Formula & Symmetry & System & Method & Remark & Result \\
\hline
Mn$_5$C$_3$ (manganese carbide) & No. 140 & at the lattice parameters of Mn$_5$B$_3$ & PBEsol+DMFT & doubtful: a control may not isolate what it is meant to, or may not be quite as described & largest paramagnetic-state d-shell local moment at long times 1.352 μB \\
Pr$_2$Zr$_2$O$_5$S$_2$ & No. 139 & (001) plane strained biaxially by +1.5% & GGA-PBEsol & - & out-of-plane strain normal to (001) -1.338 % \\
Sn$_2$Hg$_2$Se$_3$Te & No. 160 & - & PET-OMat-S (machine-learned potential) & - & enthalpy of formation -0.21 eV/atom \\
Zr2AuAl3 & R-3m & - & PET-OMat-S (machine-learned potential) & - & C$_{44}$ 78.20 GPa; Voigt-Reuss-Hill Poisson ratio ν$_{VRH}$ 0.225; longitudinal sound velocity v$_l$ (polycrystalline) 5.633 km s⁻¹; transverse elastic wave velocity in the polycrystal 3.357 km s⁻¹; Debye temperature from elastic constants 423.3 K \\
MgTiF6 & Fm-3m & - & LDA+U & doubtful & CBM effective mass 2.14 m_0 \\
CdZn$_5$S$_6$ (cadmium zinc sulfide) & No. 146 & ε_[11-20] = +4.5%, uniaxial & SOGGA & - & computed min. direct gap 1.592 eV \\
In$_3$Al$_4$AsBi$_6$ & No. 160 & ε_[0001] = +0.8%, uniaxial & r2SCAN meta-GGA & - & energy relative to the unstrained structure 0.491 meV/atom; σ$_{uniaxial}$ (tensile > 0) 0.597 GPa \\
YAl$_2$CNO & No. 166 & - & HSE06 hybrid DFT & - & computed min. direct gap 1.954 eV \\
RuSe2 & P-3m1 & - & DFT-LDA & - & DOS within ~0.2 eV of E$_F$ 1.274 states/eV per atom; mean Fermi speed 2.756 10⁵ m/s \\
Cd3ZnSe2Te2 & R3m & - & DFT-LDA & - & G$_{Hill}$ 15.69 GPa; Young's modulus E in the Hill approximation 43.20 GPa; C$_{11}$ 84.17 GPa; C$_{12}$ 47.02 GPa; C$_{13}$ 43.23 GPa \\
MnIrO$_4$ (manganese iridium oxide) & No. 10 & (100) plane strained biaxially by -1% & r²SCAN+rVV10 & doubtful & average volume per atom 11.0 Å³/atom \\
Fe$_3$Co$_5$Pd$_2$ intermetallic & No. 156 & - & PET-OMat-S (machine-learned potential) & - & enthalpy of formation 0.09 eV/atom \\
Mo$_4$CrMn$_3$ intermetallic & No. 123 & - & BEEF-vdW & doubtful: it includes the strain energy of another functional's geometry & enthalpy of formation 0.13 eV/atom \\
CdCrSi$_4$O$_{10}$ & No. 130 & at the lattice parameters of MgCrSi$_4$O$_{10}$ & HSE06 hybrid DFT & - & computed electronic band gap 3.71 eV \\
HfAl$_3$C$_2$N$_2$ & No. 12 & - & HISS & - & average volume per atom 10.1 Å³/atom \\
TaNi$_5$ intermetallic & No. 216 & - & HSE06 hybrid DFT & - & DOS within ~0.2 eV of E$_F$ 0.435 states/eV per atom \\